r2SCAN with HSE06 band edges predicts that As on Al's site in AlAsO4 (P3121) (in the growth that favours it most) (remark: further charges may be stable) has a defect formation energy of the +2 charge state for E<sub>F</sub> at the valence band edge of -3.85 eV, a defect formation energy of the +1 charge state for E<sub>F</sub> at the valence band edge of -1.31 eV and a defect formation energy of the 0 charge state for E<sub>F</sub> at the valence band edge of 1.21 eV. r2SCAN+rVV10 with HSE06 band edges gives the V<sub>Hg</sub> defect in MgHg<sub>2</sub>S<sub>3</sub> (magnesium mercury sulfide) (Imm2) (defect formation energy minimized over growth conditions) (remark: further charges may be stable) a formation energy with the Fermi level at midgap of 2.01 eV. r2SCAN+rVV10 with HSE06 band edges predicts that Ga on Ge's site in Ge2TeSe (Pm) (site 1a at 0 0 0, in the growth that favours it most) has a defect formation energy of the +1 charge state for E<sub>F</sub> at the valence band edge of 0.95 eV, a defect formation energy of the 0 charge state for E<sub>F</sub> at the valence band edge of 0.53 eV and a defect formation energy of the -1 charge state for E<sub>F</sub> at the valence band edge of 0.53 eV. r2SCAN+U predicts that the (11-1) W(PO<sub>4</sub>)F surface (C2/c) (O termination above P) has a calculated surface electronic gap of 1.43 eV. HSE06 gives B on Si's site next to interstitial Cu in diamond cubic Si (Fd-3m) an E<sub>bind</sub> (positive if bound) for B<sub>Si</sub>[-] + Cu<sub>i</sub>[+] -> (B<sub>Si</sub>-Cu<sub>i</sub>)[0] of 0.51 eV. HSE06 gives the Mg<sub>i</sub> defect in clinoenstatite (magnesium metasilicate) (P2<sub>1</sub>/c) (remark: further charges may be stable) a (2+/0) thermodynamic transition level above the valence band edge of 5.21 eV and a (2+/0) thermodynamic transition level below the conduction band edge of 1.52 eV. r2SCAN+rVV10 with HSE06 band edges predicts that the F<sub>Te</sub> defect in Sb<sub>2</sub>TeSe<sub>2</sub> (R3m) (defect formation energy minimized over growth conditions) has a defect formation energy of the +1 charge state for E<sub>F</sub> at the valence band edge of 0.89 eV and a defect formation energy of the -1 charge state for E<sub>F</sub> at the valence band edge of 1.93 eV. r2SCAN predicts that the (010) surface of Y3Co2Ge4 (C2/m) (ending in Y3Co2Ge4 over Y3Co2Ge4) has a local moment on the cobalt atoms nearest the surface of 1.74 μ_B. r2SCAN predicts that the (100) facet of Fe<sub>3</sub>B<sub>2</sub> (iron boride) (P4/mbm) (a half layer of Fe termination above B) has an outward displacement of the outermost Fe atoms relative to the slab centre of -0.04 Å. HSE06 gives the N<sub>O</sub>-H<sub>i</sub> complex in wurtzite zinc oxide (remark: N_O–H_i(+4) may not be converged) a net spin moment at charge +4 of 0 μ_B. r2SCAN gives the V<sub>Ba</sub>[0] defect in Ba<sub>3</sub>In<sub>2</sub>O<sub>6</sub> (barium indium oxide) (I4/mmm) (Wyckoff position 4e at (0, 0, 0.18), Ba-rich limit) a formation energy without structural relaxation of 9.84 eV and a net magnetic moment change Δμ of 0.0 μ_B. r2SCAN+rVV10 gives the (001) surface of ZnC4N6 (Pnma) (ending in N (out of C2N) over 2 C (out of C2N) and N, from the bulk band edges) an EA of 2.05 eV. r2SCAN predicts that the (112) intermetallic LaAuAl<sub>3</sub> surface (I4mm) (Al termination above LaAl<sub>2</sub>) has a workfunction of 3.95 eV. r2SCAN predicts that the (0001) surface of Pt2Si3 (P63/mmc) (ending in half a plane of Si over Pt) has an outward displacement of the outermost Si atoms relative to the slab centre of -0.42 Å. r2SCAN with HSE06 band edges predicts that interstitial H in Na2Se3 (Pnma) has a zero-phonon line (ZPL) for hole capture at q = 0 of 0.74 eV, a lattice relaxation energy for hole capture by the 0 charge state of 0.58 eV, an average phonon energy for hole capture in charge state 0 of 14 meV, a lower bound on the HR factor for hole capture at charge 0 of 40.3 and a classical hole capture barrier from the configuration coordinate diagram (initial charge 0) of 0.01 eV. r2SCAN with HSE06 band edges predicts that N on O's site in CaCrO4 (I41/amd) has a ZPL (e⁻ capture at q = 0) of 1.13 eV, a d<sub>FC</sub> (electron capture, initial charge state 0) of 0.60 eV, a mean energy of the phonons coupled to electron capture by a center of charge 0 of 74 meV, a HR factor S, lower limit (e⁻ capture, charge state 0) of 8.1, a classical barrier height E<sub>b</sub> for radiationless electron capture at defect charge 0 of 0.12 eV and a peak emission energy E<sub>em</sub> for electron capture at charge 0 (if radiative) of 0.53 eV. r2SCAN with HSE06 band edges gives the Si<sub>Ga</sub> defect in SrGa<sub>2</sub>Ge<sub>2</sub>O<sub>8</sub> (P2<sub>1</sub>/c) (4e position (0.07, 0.69, 0.05), grown under conditions most conducive to this defect) a formation energy with the Fermi level at midgap of -0.82 eV. r2SCAN gives the (110) facet of Y<sub>4</sub>C<sub>3</sub> (yttrium carbide) (I-43d) (a half layer of Y termination above Y, from the bulk band edges) an IP of 3.20 eV. r2SCAN predicts that the (100) facet of koechlinite (Bi<sub>2</sub>MoO<sub>6</sub>) (O termination above a half layer of O, Mo, 2 Bi, a half layer of O and 3 O, from the bulk band edges) has an IP of 6.27 eV. r2SCAN gives the (001) intermetallic Ca<sub>2</sub>Ir<sub>2</sub>In surface (Immm) (Ca termination above Ir<sub>2</sub>In) an outward displacement of the outermost Ca atoms relative to the slab centre of -0.17 Å. r2SCAN gives the (110) B2 MnZn surface (Pm-3m) (MnZn termination above MnZn) an outward displacement of the outermost Mn atoms relative to the slab centre of -0.03 Å and an outward displacement of the outermost Zn atoms relative to the slab centre of 0.16 Å. r2SCAN gives electron self-trapping in wurtz-stannite Li<sub>2</sub>CdSiS<sub>4</sub> (remark: no self-trapped carrier was found) a trapping energy of 0.00 eV. HSE06 predicts that the As<sub>Cu</sub> defect in KCu<sub>4</sub>AsS<sub>4</sub> (P2<sub>1</sub>) (Wyckoff position 2a (0.42, 0.12, 0.87)) has a (2+/+) thermodynamic transition level above the valence band edge of 0.19 eV, a (2+/+) thermodynamic transition level below the conduction band edge of 2.06 eV, a (+/0) thermodynamic transition level above the valence band edge of 0.89 eV, a (+/0) thermodynamic transition level below the conduction band edge of 1.36 eV, a (0/-) thermodynamic transition level above the valence band edge of 1.40 eV and a (0/-) thermodynamic transition level below the conduction band edge of 0.85 eV. r2SCAN predicts that Bi2(SO4)3 (R-3) has a S–O nearest-neighbor distance of 1.47 Å and a Bi–O nearest-neighbor distance of 2.28 Å.